{"compound": "YCo2Si2", "space_group": "I4/mmm", "method": "GGA-PBEsol", "density of states N(E) averaged over approximately EF ± 0.2 eV [states/eV per atom]": 0.569}
{"compound": "W3VCrN5", "space_group": "R3m", "system": "in the unit cell of Nb3VCrN5", "method": "GGA-PBEsol", "density of states N(E) averaged over approximately EF ± 0.2 eV [states/eV per atom]": 0.459}
{"compound": "ScAuCd", "space_group": "P4/mmm", "method": "WC", "density of states N(E) averaged over approximately EF ± 0.2 eV [states/eV per atom]": 0.518}
{"compound": "Zr2RuGe2", "space_group": "P4/mbm", "system": "+0.5% uniaxial strain along [110]", "method": "HSE", "density of states N(E) averaged over approximately EF ± 0.2 eV [states/eV per atom]": 0.237, "strain energy [meV/atom]": 0.376, "tension-positive uniaxial stress [GPa]": 1.406}
{"compound": "La2Pd4Al3Si", "space_group": "P-4m2", "system": "+1.6% isotropic strain within the (100) plane", "method": "GGA-PBEsol", "remark": "doubtful", "density of states N(E) averaged over approximately EF ± 0.2 eV [states/eV per atom]": 0.646}
{"compound": "Ir3Pd2Cu", "space_group": "P-3m1", "system": "at 3 GPa", "method": "r²SCAN", "density of states N(E) averaged over approximately EF ± 0.2 eV [states/eV per atom]": 1.285}
{"compound": "Ca2MgPd4Ga3", "space_group": "P-4m2", "method": "GGA-PBEsol", "density of states N(E) averaged over approximately EF ± 0.2 eV [states/eV per atom]": 0.418}
{"compound": "NiRu", "space_group": "Pm-3m", "system": "in the unit cell of NiCu", "method": "mBEEF", "density of states N(E) averaged over approximately EF ± 0.2 eV [states/eV per atom]": 0.899, "average vF [10⁵ m/s]": 5.466, "maximum local spin moment [Bohr magnetons]": 0.000}
{"compound": "NbS2", "space_group": "R-3m", "system": "+2.4% biaxial strain in the (0001) plane", "method": "HSE12s", "density of states N(E) averaged over approximately EF ± 0.2 eV [states/eV per atom]": 0.599, "average vF [10⁵ m/s]": 4.800}
{"compound": "VNbFe4", "space_group": "F-43m", "system": "in the unit cell of VReFe4", "method": "SCAN", "remark": "doubtful: the cells may be in different spin or electronic states, so their differences needn't come from the stated change", "density of states N(E) averaged over approximately EF ± 0.2 eV [states/eV per atom]": 0.867, "spin polarisation of the electronic states near the Fermi level [%]": 39.61, "maximum local spin moment [Bohr magnetons]": 2.108}
{"compound": "NiCu2", "space_group": "C2/m", "system": "under 16 GPa pressure", "method": "WC", "density of states N(E) averaged over approximately EF ± 0.2 eV [states/eV per atom]": 0.662}
{"compound": "Pb3HgTe4", "space_group": "P4/mmm", "system": "at 6 GPa", "method": "vdW-DF-cx", "remark": "doubtful: the average over energy may be far from the value at the Fermi level itself, and can even change the other way", "density of states N(E) averaged over approximately EF ± 0.2 eV [states/eV per atom]": 0.261}